DFT results

At the r2SCAN meta-GGA level, Ir-193 Mossbauer data on Y2Ir4CuP3 (No. 115) shows a mean isomer shift against Ir metal of 0.02 mm/s.